DFT results

compound  case  functional  remark  result
Al(CH3)2Cl adsorbed on the N(CH3)2-precovered Al-terminated Al3Ti(110) surface (3.6 N(CH3)2/nm²)  1.4 nm² cell  RPBE//rev-vdW-DF2  the same calculation in rev-vdW-DF2 missed its lab check on clean surfaces; an adsorbed state may be short-lived  adsorption energy ΔE_ads (exothermic negative) 0.26 eV
Ru(cymene)(chd) adsorbed on Ru(0001) precovered with 5.7 CO per nm²  1.59 nm² cell, chd: 1,3-cyclohexadiene, cymene: p-cymene  r2SCAN+rVV10//rev-vdW-DF2  the same calculation in rev-vdW-DF2 missed its lab check on clean surfaces  adsorption energy ΔE_ads (exothermic negative) -2.56 eV; change in E_ads with respect to the pristine surface (positive = less strongly bound) -0.22 eV